Calculated properties

Q: What does LAK ΔSCF on r2SCAN geometries give for an In atom (with a share of the trapped electrons; neighbours O at 2.12, 2.12, 2.16 and 2.50 Å; nearest metal Zn at 2.69 Å; 1.7 Å from the defect) at an O vacancy holding one H (charge -1; as H on metal; the missing O was bonded to 2 In and 2 Zn; nearest metals In at 1.7 Å, Zn at 1.8 Å, In at 2.1 Å, Zn at 2.3 Å and Ga at 3.4 Å) in low-density amorphous InGaZnO4 (5.24 g/cm³) (remark: not checked against measurements; a learned potential made the glass; it may ionize in a larger cell; metals trap two of the electrons, and in HSE06 such forms are almost never as stable as charge +1; without the cell's charged background, about 0.2 eV higher per unit of positive charge)?
A: The In 3d chemical shift in binding energy, referenced to the average of all In sites in the defect-free film is -0.76 eV.